DFT results

[LAK on r2SCAN geometries] InGaZnO4 (amorphous, low density, 5.24 g/cm³), O atom (bonded to 2 Ga and 2 Zn; 3.08 Å from the defect) at interstitial H (charge -1; as H on metal; nearest metals In at 1.8 Å, In at 2.8 Å, Ga at 3.0 Å, Zn at 3.2 Å and In at 3.3 Å) (remark: such values missed their lab check; a learned potential made the glass; usually not the lowest form at this charge; includes a lasting rearrangement of the glass): C_Q(¹⁷O) = 2.47 MHz
[B2GP-PLYP-D3(BJ)//ωB97X-D3(BJ)] Au + S dissociation channel of the isolated AuS molecule (remark: not checked against measurements; includes a large, rough spin-orbit shift): bond dissociation energy at 0 K = 2.65 eV
[PBE0-D3(BJ)] gaseous SbH2(OEt): dipole moment = 0.95 D, energy of the highest occupied molecular orbital = -7.61 eV, calculated ε_LUMO − ε_HOMO = 6.52 eV, zero-point energy (ZPE) = 219.2 kJ/mol, standard molar entropy at 298 K = 337 J/(mol K), harmonic vibrational frequency of the most intense IR band = 1907 cm^-1
[r2SCAN meta-GGA] amorphous indium gallium zinc oxide with an atomic ratio of In:Ga:Zn = 2:1:1, O atom (bonded to 1 In, 1 Ga and 1 Zn; 3.58 Å from the defect) at an O vacancy (charge 0; the missing O was bonded to 2 In and 2 Zn; nearest metals Zn at 1.6 Å, Zn at 1.9 Å, In at 2.1 Å, In at 2.5 Å and Ga at 3.4 Å) (remark: not checked against measurements; a learned potential made the glass; with the core hole its sign may differ): O 1s XPS binding energy shift (initial-state approximation) referenced to the mean of all O sites in the defect-free film = -0.20 eV, initial-state contribution to the O 1s binding energy shift, referenced to the same atom with no defect present = -0.07 eV
[scalar-relativistic ωB97M-V] isolated neutral Mn–Sn atom pair, lowest electronic state found, relative to the separated-atom limit (remark: not checked against measurements): pair interaction energy at an interatomic distance of 0.7 Å = 611.7 eV, pair interaction energy at an interatomic distance of 0.8 Å = 375.6 eV, pair interaction energy at an interatomic distance of 0.9 Å = 243.2 eV, pair interaction energy at an interatomic distance of 1 Å = 160.4 eV, pair interaction energy at an interatomic distance of 1.1 Å = 106.1 eV, pair interaction energy at an interatomic distance of 1.2 Å = 70.24 eV
[PBE0-D3(BJ) on r2SCAN+rVV10 geometries] Si32C16O48H32 supercell representing OSG (SiCOH) with one CH2 bridge per three oxygen bridges, one H2O molecule, bottleneck of one cell, ring = 7 Si + 7 O, d(bottleneck center–nearest atom) = 2.32 Å in the unperturbed host, guest–host d_min = 1.78 Å for H···O (remark: not checked against measurements; the glass is a bond-switching model): bottleneck energy of the easiest permeation path through the glass, relative to the permeant in vacuum = -0.05 eV, migration barrier from the lowest-energy site to the highest saddle point on the most favorable path through the glass = 0.50 eV
[HSE06-D3//r2SCAN+rVV10] iPrOH adsorbed on bare Si(100), with buckled dimers (p(2×2)), coverage 0.85 per nm², intact (remark: the same calculation in r2SCAN+rVV10 missed its lab check): E_slab+ads − E_slab − E_ads,free = -1.43 eV
[PBEsol ΔSCF on r2SCAN+rVV10 geometries] amorphous SiO2 surface with OH at an areal density of 4.1 nm⁻², C atom (in C2H5Al; bonded to 3 H and C) of the adsorbed product of the step O-H* + O-AlEt2* → (O)2AlEt* + C2H6 (earlier: AlEt3 monomer binds at O-H and loses Et as C2H6), adsorbed at an areal density of 0.69/nm² (remark: not checked against measurements; one small patch, and a learned potential made the glass; the surface is metastable, as it has a lower form; the product may have lower forms): C 1s binding energy shift relative to C bonded to 3 H and C in gas-phase AlEt3 = 0.17 eV
[HSE06-D3(BJ) on r2SCAN+rVV10 geometries] one NH3 molecule on free-standing monolayer h-BN with a four-atom hole (one N and its three neighbours) whose 6 rim atoms are replaced by O (remark: r2SCAN+rVV10 missed its lab check on the few such cases measured; partly strain, at r2SCAN+rVV10's lattice constant): permeation transition-state energy relative to the gas phase = 1.05 eV, energy barrier E_b for crossing the membrane from the physisorption well = 1.30 eV
[harmonic transition-state theory on optB88-vdW//rev-vdW-DF2] BH3* → BH2* + H* on Ru(0001) already carrying 11.8 × 10¹⁴ F adatoms/cm², lateral cell area: 1.02 nm² (remark: the same calculation in rev-vdW-DF2 missed its lab check on clean surfaces' barriers; the barrier may be too high, as the path starts above the reactants' lowest state; any barrier to entering the layer is left out): log10 of the reactive sticking coefficient at 300 °C, neglecting site blocking by the layer = -2.6
[rev-vdW-DF2] surface step AlF* + H* → Al* + HF* on a CoAl(110) surface terminated by both Al and Co (remark: this method missed its lab check; the top lies below the separated reactants or products): activation barrier from reactants adsorbed at infinite separation = 2.70 eV
[CCSD(T) with measured sublimation enthalpies and rev-vdW-DF2's formation energy of the solid] reaction RhH(PF3)4(g) + 2 SiH2I2(g) → RhSi(s) + SiI4(g) + 4 PF3(g) + 5/2 H2(g): heat of reaction at 298 K (ΔH) = 0.04 eV
[optB88-vdW//r2SCAN+rVV10] amorphous Ta2O5 with 4.7 OH per nm², reaction O-[C5H13O2Si]* + Ru(EtCp)2 → O-Ru(EtCp)* + [C5H13O2Si]EtCp (Ru(EtCp)2 = bis(ethylcyclopentadienyl)ruthenium) at a full inhibitor layer of trimethoxy(propyl)silane (bound by Si(nPr)(OMe)3 + H* → SiC5H13O2* + CH4O; 1.6 per nm²), 1.27 nm² cell (remark: not checked against measurements; a higher saddle may lie on the way; from a constrained structure, not a true saddle; one patch of a glass that a learned potential made; the products lie above the transition state; the slab has a lower form): transition-state energy referenced to the reactants at infinite separation = 3.03 eV
[ωB97M-V//r2SCAN+rVV10] CF2 adsorbed on hydroxylated wurtzite ZnO(0001), with 5.6 bridging OH per nm², coverage 0.92 per nm², reacted: split into CF (on O and Zn) and F (on Zn), 1 C-F bond opened (remark: not checked against measurements; the slab has an unscreened polarization field; other products may be lower): adsorption energy of the reacted state relative to the gas-phase molecule (negative if exothermic) = -3.67 eV
[PBE0-D3(BJ) on r2SCAN+rVV10 geometries] Si44N62H26 model of a-SiN:H with 20% hydrogen content, reaction Si-H + NH3 → Si-NH2 + H2 of one molecule with one Si-H bond, one representative scissile bond of 1.46 Å, first coordination shells: 1 H and 3 N around the attacked Si, 1 Si around the leaving H (remark: barely checked against measurements; the glass is a bond-switching model; probably about 0.2 eV too low, to judge by coupled cluster on molecules): ΔE‡ (relative to the separated gas molecule and glass) = 1.91 eV, E_TS − E(lowest state of the molecule beside the bond) = 2.70 eV
[ωB97X-D3(BJ)] gaseous AlCl2⁺, singlet, cation of: aluminium dichloride: harmonic wavenumber of normal mode 1 of 4 in order of increasing frequency = 139 cm^-1, harmonic wavenumber of normal mode 2 of 4 in order of increasing frequency = 140 cm^-1, harmonic wavenumber of normal mode 3 of 4 in order of increasing frequency = 438 cm^-1, harmonic wavenumber of normal mode 4 of 4 in order of increasing frequency = 822 cm^-1
[rev-vdW-DF2] CHCCH(ads) on CoSi2(111) with Si termination: d_min(C–Si), adsorbate C to surface Si = 1.85 Å, d_min(C–Co), adsorbate C to surface Co = 2.11 Å, longest C–H bond in the adsorbed species = 1.10 Å, d_max(C-C) within the adsorbate = 1.36 Å
[optB88-vdW//r2SCAN+rVV10] wurtzite-structure (B4) CoO(0001) with 5.7 bridging OH per nm², standing in for the native oxide of cobalt, reaction Ru(EtCp)2 → C14H17Ru* + H* (by C-H scission; Ru(EtCp)2 = bis(ethylcyclopentadienyl)ruthenium) at a full inhibitor layer of butanethiol (bound by BuSH + OH* → C4H9S* + H2O; 5.7 per nm²), slab cell with a surface area of 1.40 nm² (remark: not checked against measurements; from a constrained structure, not a true saddle; this method nearly closes the oxide's gap): transition-state energy referenced to the reactants at infinite separation = 6.09 eV, barrier height measured from the adsorbed state = 6.78 eV, increase in TS energy caused by the inhibitor, relative to the uninhibited surface, each at its best site = 6.11 eV
[HSE06 hybrid DFT] monoclinic hafnium dioxide, ruthenium interstitial, net spin moment: 2 μB for charge +2, 1 μB for charge +1 (remark: the spin is unsure; such energies were too low in their lab check): E_em^vert (e⁻ capture, initial q = +2) = 2.15 eV, vertical absorption energy for exciting an electron from the defect at charge +1 to the conduction band = 3.88 eV
[r2SCAN+rVV10] wurtzite-type Al0.67Sc0.33N substituted with beryllium on 12.5% of the cation sites and compensating nitrogen vacancies on 4.17% of the nitrogen sites, stress-free, Al26Sc16Be6N46 SQS supercell, one configuration: effective coordination number of aluminum = 3.9, d_mean(Al), bond length = 1.896 Å, effective coordination number of scandium = 4.0, d_mean(Sc), bond length = 2.086 Å, effective coordination number of beryllium = 3.1, d_mean(Be), bond length = 1.731 Å
[rev-vdW-DF2] MoCl4(ads) → MoCl3(ads) + Cl(ads) on Mo(110) at a Cl precoverage of 5.3 nm⁻², lateral cell area: 1.12 nm² (remark: this method missed its lab check on clean surfaces' barriers; the layer rearranges into a higher form than its reference, and a lower one may exist; further bonds break past the saddle): apparent activation energy relative to the gas-phase reactant = -3.58 eV, transition-state energy relative to that on the clean surface, both referenced to the gas phase = 2.00 eV
[r2SCAN+rVV10] (0001)-oriented wurtzite Al0.67Sc0.33N between short-circuited nitrogen-terminated TiN(111) electrodes, thickness: 8 cation planes, alloy ordering: zigzag chains of the minority cation, electrodes: B1 TiN strained to the film, model: abrupt, single-domain, interface: the one P points to (remark: not checked against measurements; the electrode is strained by up to 5.6%): 2D density of Al(film)···Ti(electrode) close contacts = 3.6 per nm², minimum Al(film)–Ti(electrode) interatomic distance d_min = 3.11 Å, average Al(film)–Ti(electrode) bond length = 3.11 Å, 2D density of Sc(film)···Ti(electrode) close contacts = 10.9 per nm², minimum Sc(film)–Ti(electrode) interatomic distance d_min = 3.20 Å, average Sc(film)–Ti(electrode) bond length = 3.20 Å
[r2SCAN + spin-orbit coupling] Ir4Si5 (No. 11), r2SCAN-relaxed structure, b < a < c: v_F (Fermi-surface average) = 7.05 ×10⁵ m/s
[harmonic transition-state theory on optB88-vdW//rev-vdW-DF2] Hf(NH)Br* → HfNBr* + H* on Hf/N-terminated HfN(100) (remark: the same calculation in rev-vdW-DF2 missed its lab check on barriers; the program warned about an electronic state; the barrier may be too low, as DFT didn't follow the whole path): log10 of the forward rate constant in s⁻¹ at 200 °C = 1.7, log10 of the forward rate constant in s⁻¹ at 300 °C = 3.6, log10 of the forward rate constant in s⁻¹ at 400 °C = 5.0, 300 °C reverse rate constant per site at unit coverages, log10(k/s⁻¹) = 5.8
[r2SCAN+rVV10 on r2SCAN geometries] amorphous Al3O3N with one added Li atom, E_F = E_CBM − E_g/2 (remark: not checked against measurements; a learned potential made the glass): minimum-energy charge state q = 1 e
[B2GP-PLYP-D3(BJ)//ωB97X-D3(BJ)] gas-phase PH3⁺ formation via e⁻ + Ni(CO)(PH3) → Ni(CO) + PH3⁺ + 2e⁻ (remark: not checked against measurements): 0 K thermochemical threshold energy = 11.38 eV
[B2GP-PLYP-D3(BJ)//ωB97X-D3(BJ)] gas-phase dissociative ionization e⁻ + Ti(NH2)(NMe2)2 → Ti(NH2)(NMe2) + NMe2⁺ + 2 e⁻ (remark: not checked against measurements; a structure keeps a stray imaginary mode; a ground state's spin is unsure; the ion is taken intact, though it has a lower isomer): 0 K thermochemical threshold energy = 12.46 eV
[transition-state theory on r2SCAN+rVV10] bare W(110), reaction Mo(NtBu)2(NMe2)2 → Mo(NtBu)2(NMe2)* + NMe2* (Mo(NtBu)2(NMe2)2 = bis(tert-butylimido)bis(dimethylamido)molybdenum) at a full inhibitor layer of trimethoxy(propyl)silane (bound by Si(nPr)(OMe)3 → SiC5H13O2* + CH2O* + ½ H2; 2.0 per nm²), less one molecule per cell,, 1.48 nm² cell, gas at 10 Pa (remark: not checked against measurements; a higher saddle may lie on the way; an unconfirmed saddle; the reference layer relaxed to a lower form; with estimated vibrations): Arrhenius activation energy of the reaction from the adsorbed state at 250 °C = 0.51 eV, log₁₀ of the Arrhenius prefactor for the surface reaction starting from the adsorbed state, in s⁻¹, at 250 °C = 13.1, common logarithm of the forward reaction rate coefficient (per second, from the adsorbed state) at 250 °C = 8.2, log k_b (base 10, backward reaction, s⁻¹) at 250 °C = 8.2, log10 of forward reaction events per site per second at 250 °C, disregarding the reverse reaction = 4.1
[r2SCAN on r2SCAN+rVV10 geometries] hydroxylated monoclinic ZrO2 (-111) facet with 4.5 μ-OH groups per nm², C atom (in C7H12HfNO; bonded to H, 2 C and Hf; one of 5 alike) of the adsorbed product of the step O-Hf(C5H5)(NMe2)2* + H2O → O-Hf(C5H5)(NMe2)(OH)* + HNMe2 (earlier: HfCp(NMe2)3 binds at O-H and loses NMe2 as HNMe2), adsorbed at an areal density of 0.75/nm² (remark: the product may have lower forms): initial-state Bader charge of C (no core hole) = -0.17 e, atoms-in-molecules (AIM) charge on C with the core vacancy present and its charge counted = -1.28 e, Bader electrons gained by the adsorbate upon core-hole creation (overestimates the charge transfer) = 0.19, max–min spread in initial-state C 1s chemical shifts among like atoms = 0.19 eV
[ωB97M-V//ωB97X-D3(BJ)] gas-phase dissociative electron attachment e⁻ + MoCp(CO)2(NO) → Mo(CO)2(NO) + Cp⁻ (remark: not checked against measurements; the double hybrid and the other functionals disagree): 0 K thermochemical threshold energy = 3.34 eV
[r2SCAN ΔSCF on r2SCAN+rVV10 geometries] pristine Ir(111), surface Ir atom (bonded to 9 Ir, and to Ru of the adsorbate; level with the adsorbate-free surface's top heavy atom) beside intact adsorbed RuO4, adsorbed at an areal density of 0.98/nm² (remark: its lab check passed, but had no case like this; at best metastable, as a reacted form is lower): E_B(Ir 4f7/2) (E_F = 0, calibrated to one experimental line) = 60.48 eV, ΔE_B(Ir 4f7/2) relative to the substrate line = -0.33 eV, initial-state contribution to the substrate-referenced iridium 4f7/2 binding-energy shift = -0.42 eV, final-state contribution to the Ir 4f7/2 core-level shift relative to the substrate peak = 0.09 eV
[PBE0-D3(BJ)//ωB97X-D3(BJ)] gas-phase dissociative electron attachment e⁻ + ZnMe(NEt2) → ZnMe + NEt2⁻ (remark: not checked against measurements): 0 K thermochemical threshold energy = 2.33 eV